Simulation summary

r2SCAN run on tetragonal BaGa3In [I4mm] finished: wavelength at the reflectance minimum = 570 nm, R at the reflectance dip = 57 %
r2SCAN run on monoclinic As4Co2Pd2Ti3 [Pm] finished: Drude plasma energy ħΩ_p = 1.47 eV, √⟨v_F²⟩ = 1.49 ×10⁵ m/s, ρ·λ = 38.4 ×10⁻¹⁶ Ω m², min. plasma freq. = 1.21 eV, largest principal value of ω_p = 1.71 eV, resistivity × MFP along the best axis = 32.0 ×10⁻¹⁶ Ω m²
r2SCAN run on tetragonal Ba3O5Rh [P4/mbm] finished: magnetization = 0.22 T
r2SCAN+U run on BaLaFeTiO6 [F-43m] finished: theoretical electronic band gap = 2.45 eV
r2SCAN run on orthorhombic DyNiSi2 [Cmcm] finished: perceptual lightness L* = 75, color coordinate a* = 0.00, colour coordinate b* = 3, CIELAB chroma C* = 3
r2SCAN run on tetragonal As2CoFeLa [I-4m2] finished: electronic DOS at the Fermi energy = 0.48 per eV per atom
r2SCAN run on hexagonal NiSn2Ti6 [P-62m] finished: magnitude of the spin contribution to the nickel magnetic moment in the presence of SOC = 0.22 μ_B
r2SCAN run on monoclinic Ca2Ga6Pd [C2/m] finished: theoretical electronic band gap = 0.00 eV